DFT results

Task: estimate the DFT-r2SCAN result for FePt2Cu intermetallic [Pmmm].
Answer: electrons per atom (filled shells, Fe 3d) 6.4, band centre from the Fermi level (filled shells, Fe 3d) -3.85 eV, electrons per atom (filled shells, Pt 5d) 9.1, band centre from the Fermi level (filled shells, Pt 5d) -3.60 eV, electrons per atom (filled shells, Cu 3d) 9.7 and band centre from the Fermi level (filled shells, Cu 3d) -2.56 eV

Task: estimate the r2SCAN+rVV10 result for K6OBr2Cl2 [C2/m].
Answer: electrons per atom (filled shells, Cl 3p) 5.8 and band centre from the valence band top (filled shells, Cl 3p) -3.52 eV

Task: estimate the DFT-r2SCAN result for Zr4CoBi intermetallic [P21/m].
Answer: electrons per atom (filled shells, Bi 6p) 3.7 and band centre from the Fermi level (filled shells, Bi 6p) -3.30 eV

Task: estimate the DFT-r2SCAN result for PrCo3Ga2 intermetallic [P6/mmm].
Answer: electrons per atom (filled shells, Pr 5d) 2.4, band centre from the Fermi level (filled shells, Pr 5d) -2.74 eV, electrons per atom (filled shells, Co 3d) 7.8, band centre from the Fermi level (filled shells, Co 3d) -2.29 eV, electrons per atom (filled shells, Ga 4s) 1.2 and band centre from the Fermi level (filled shells, Ga 4s) -7.21 eV

Task: estimate the DFT-r2SCAN result for calcium cobalt germanide (Ca2Co3Ge5) [C2/c].
Answer: electrons per atom (filled shells, Co 3d) 8.0, band centre from the Fermi level (filled shells, Co 3d) -1.65 eV, electrons per atom (filled shells, Ge 4s) 1.5, band centre from the Fermi level (filled shells, Ge 4s) -8.76 eV, electrons per atom (filled shells, Ge 4p) 3.1 and band centre from the Fermi level (filled shells, Ge 4p) -3.35 eV

Task: estimate the DFT-r2SCAN result for Ca2LaAl intermetallic [P4mm].
Answer: electrons per atom (filled shells, La 5d) 2.5, band centre from the Fermi level (filled shells, La 5d) -1.20 eV, electrons per atom (filled shells, La 4f) 0.1, band centre from the Fermi level (filled shells, La 4f) -0.90 eV, electrons per atom (filled shells, Al 3p) 2.4 and band centre from the Fermi level (filled shells, Al 3p) -1.44 eV

Q: What does DFT-r2SCAN give for Ba8IrAg2Au intermetallic [P2/m]?
A: The electrons per atom (filled shells, Au 5d) is 9.8 and the band centre from the Fermi level (filled shells, Au 5d) is -4.88 eV.

Task: estimate the DFT-r2SCAN result for RbTl2SbO4 [Cm].
Answer: electrons per atom (filled shells, Rb 4p) 5.9, band centre from the valence band top (filled shells, Rb 4p) -9.52 eV, electrons per atom (filled shells, Tl 6s) 1.7, band centre from the valence band top (filled shells, Tl 6s) -3.13 eV, electrons per atom (filled shells, Tl 6p) 0.7 and band centre from the valence band top (filled shells, Tl 6p) -2.24 eV

Q: What does DFT-r2SCAN give for scandium chromium ruthenium boride (Sc2CrRu5B2) [P4/mbm]?
A: The electrons per atom (filled shells, Sc 3d) is 1.8, the band centre from the Fermi level (filled shells, Sc 3d) is -2.26 eV, the electrons per atom (filled shells, Cr 3d) is 5.0, the band centre from the Fermi level (filled shells, Cr 3d) is -2.48 eV, the electrons per atom (filled shells, Ru 4d) is 7.3 and the band centre from the Fermi level (filled shells, Ru 4d) is -2.65 eV.

Task: estimate the DFT-r2SCAN result for La2YAg5 intermetallic [I4/mmm].
Answer: electrons per atom (filled shells, Ag 4d) 9.8 and band centre from the Fermi level (filled shells, Ag 4d) -5.01 eV

Task: estimate the DFT-r2SCAN result for BaMgPt2Sn intermetallic [I-4m2].
Answer: electrons per atom (filled shells, Sn 5p) 3.1 and band centre from the Fermi level (filled shells, Sn 5p) -3.38 eV

Q: What does r2SCAN+rVV10 give for cesium barium indium bromide (Cs2BaIn2Br6) [C2/m]?
A: The electrons per atom (filled shells, In 5p) is 1.1, the electrons per atom (filled shells, Br 4p) is 5.6 and the band centre from the valence band top (filled shells, Br 4p) is -2.19 eV.

Task: estimate the r2SCAN+U result for Na3VSi4O11·H2O [P-1].
Answer: electrons per atom (filled shells, O 2p) 5.2 and band centre from the valence band top (filled shells, O 2p) -4.82 eV

Task: estimate the DFT-r2SCAN result for Tl2PO3 [Pbca].
Answer: electrons per atom (filled shells, Tl 6s) 1.7, band centre from the valence band top (filled shells, Tl 6s) -3.32 eV, electrons per atom (filled shells, Tl 6p) 0.7, band centre from the valence band top (filled shells, Tl 6p) -3.42 eV, electrons per atom (filled shells, P 3p) 1.5 and band centre from the valence band top (filled shells, P 3p) -5.54 eV

Q: What does DFT-r2SCAN give for cesium sodium lanthanum fluoride (Cs3Na2LaF9) [P-3m1]?
A: The electrons per atom (filled shells, F 2p) is 5.6 and the band centre from the Fermi level (filled shells, F 2p) is -0.83 eV.

Task: estimate the r2SCAN+rVV10 result for tantalum vanadium telluride (TaV2Te6) [C2/m].
Answer: electrons per atom (filled shells, Te 5p) 4.3 and band centre from the Fermi level (filled shells, Te 5p) -2.74 eV

Q: What does DFT-r2SCAN give for titanium tantalum aluminum carbide (Ti4Ta2Al3C3) [C2/c]?
A: The electrons per atom (filled shells, C 2p) is 3.3 and the band centre from the Fermi level (filled shells, C 2p) is -4.00 eV.

Q: What does DFT-r2SCAN give for Ta2Ru5B2P [P4/mbm]?
A: The electrons per atom (filled shells, P 3p) is 3.3 and the band centre from the Fermi level (filled shells, P 3p) is -5.84 eV.

Task: estimate the r2SCAN+U result for K8Li3Cr4O16 [P1].
Answer: electrons per atom (filled shells, K 3p) 5.9, band centre from the Fermi level (filled shells, K 3p) -14.02 eV, electrons per atom (filled shells, Cr 3d) 3.9, band centre from the Fermi level (filled shells, Cr 3d) -5.46 eV, electrons per atom (filled shells, O 2p) 4.9 and band centre from the Fermi level (filled shells, O 2p) -4.16 eV

Task: estimate the DFT-r2SCAN result for BiAlGeO5 [Pbam].
Answer: electrons per atom (filled shells, Bi 6s) 1.8, band centre from the valence band top (filled shells, Bi 6s) -8.23 eV, electrons per atom (filled shells, Bi 6p) 1.2, band centre from the valence band top (filled shells, Bi 6p) -4.47 eV, electrons per atom (filled shells, Al 3p) 0.7 and band centre from the valence band top (filled shells, Al 3p) -4.86 eV

Q: What does DFT-r2SCAN give for CaYPd6 intermetallic [P-6m2]?
A: The electrons per atom (filled shells, Y 4d) is 1.9, the band centre from the Fermi level (filled shells, Y 4d) is -2.57 eV, the electrons per atom (filled shells, Pd 4d) is 9.5 and the band centre from the Fermi level (filled shells, Pd 4d) is -2.31 eV.

Q: What does r2SCAN+rVV10 give for RbLi2As [Pmmn]?
A: The electrons per atom (filled shells, Rb 4p) is 6.0, the band centre from the valence band top (filled shells, Rb 4p) is -12.14 eV, the electrons per atom (filled shells, As 4s) is 1.7, the band centre from the valence band top (filled shells, As 4s) is -9.27 eV, the electrons per atom (filled shells, As 4p) is 4.9 and the band centre from the valence band top (filled shells, As 4p) is -1.19 eV.

Task: estimate the r2SCAN+U result for neodymium copper oxide (Nd2Cu2O5) [Pbam].
Answer: electrons per atom (filled shells, Nd 5d) 1.2, band centre from the valence band top (filled shells, Nd 5d) -3.18 eV, electrons per atom (filled shells, Cu 3d) 9.2, band centre from the valence band top (filled shells, Cu 3d) -3.60 eV, electrons per atom (filled shells, O 2p) 5.0 and band centre from the valence band top (filled shells, O 2p) -2.73 eV

Q: What does DFT-r2SCAN give for LaSc2Ir9 intermetallic [R-3m]?
A: The electrons per atom (filled shells, Ir 5d) is 7.9 and the band centre from the Fermi level (filled shells, Ir 5d) is -3.23 eV.

Q: What does r2SCAN+U give for lanthanum neptunium oxide (La2NpO6) [C2/m]?
A: The electrons per atom (filled shells, Np 5f) is 3.5, the band centre from the valence band top (filled shells, Np 5f) is -2.25 eV, the electrons per atom (filled shells, O 2p) is 4.6 and the band centre from the valence band top (filled shells, O 2p) is -2.50 eV.

Task: estimate the DFT-r2SCAN result for CrCoIrAl [F-43m].
Answer: electrons per atom (filled shells, Cr 3d) 5.0, band centre from the Fermi level (filled shells, Cr 3d) -2.19 eV, electrons per atom (filled shells, Co 3d) 7.9, band centre from the Fermi level (filled shells, Co 3d) -1.94 eV, electrons per atom (filled shells, Ir 5d) 8.0 and band centre from the Fermi level (filled shells, Ir 5d) -3.66 eV

Q: What does DFT-r2SCAN give for titanium gallium carbide (Ti6Ga2C) [Fm-3m]?
A: The electrons per atom (filled shells, Ti 3d) is 2.9, the band centre from the Fermi level (filled shells, Ti 3d) is -1.74 eV, the electrons per atom (filled shells, Ga 4s) is 1.2, the band centre from the Fermi level (filled shells, Ga 4s) is -7.01 eV, the electrons per atom (filled shells, Ga 4p) is 2.8 and the band centre from the Fermi level (filled shells, Ga 4p) is -2.50 eV.

Q: What does DFT-r2SCAN give for calcium rhodium iridium oxide (CaRhIrO6) [P-31c]?
A: The electrons per atom (filled shells, Rh 4d) is 6.9, the band centre from the valence band top (filled shells, Rh 4d) is -3.51 eV, the electrons per atom (filled shells, Ir 5d) is 6.2, the band centre from the valence band top (filled shells, Ir 5d) is -4.76 eV, the electrons per atom (filled shells, O 2p) is 4.9 and the band centre from the valence band top (filled shells, O 2p) is -3.74 eV.

Task: estimate the DFT-r2SCAN result for hafnium zinc antimonide (Hf2ZnSb3) [P-4m2].
Answer: electrons per atom (filled shells, Hf 5d) 3.3, band centre from the Fermi level (filled shells, Hf 5d) -2.27 eV, electrons per atom (filled shells, Zn 3d) 9.9, band centre from the Fermi level (filled shells, Zn 3d) -7.44 eV, electrons per atom (filled shells, Sb 5s) 1.6 and band centre from the Fermi level (filled shells, Sb 5s) -9.51 eV

Q: What does r2SCAN+U give for Mn3Fe(PO4)6 [R3]?
A: The electrons per atom (filled shells, Mn 3d) is 4.7, the band centre from the Fermi level (filled shells, Mn 3d) is -4.28 eV, the electrons per atom (filled shells, Fe 3d) is 5.6, the band centre from the Fermi level (filled shells, Fe 3d) is -5.86 eV, the electrons per atom (filled shells, P 3p) is 1.0 and the band centre from the Fermi level (filled shells, P 3p) is -5.06 eV.

Q: What does r2SCAN+U give for copper magnesium manganese oxide (Cu3MgMn4O12) [Im-3]?
A: The electrons per atom (filled shells, Cu 3d) is 9.2, the band centre from the valence band top (filled shells, Cu 3d) is -3.44 eV, the electrons per atom (filled shells, Mn 3d) is 4.8, the band centre from the valence band top (filled shells, Mn 3d) is -4.49 eV, the electrons per atom (filled shells, O 2p) is 5.0 and the band centre from the valence band top (filled shells, O 2p) is -3.47 eV.

Task: estimate the DFT-r2SCAN result for Au2ZnAl6 [Immm].
Answer: electrons per atom (filled shells, Au 5d) 9.5, band centre from the Fermi level (filled shells, Au 5d) -6.45 eV, electrons per atom (filled shells, Zn 3d) 9.9, band centre from the Fermi level (filled shells, Zn 3d) -8.16 eV, electrons per atom (filled shells, Al 3p) 2.3 and band centre from the Fermi level (filled shells, Al 3p) -3.83 eV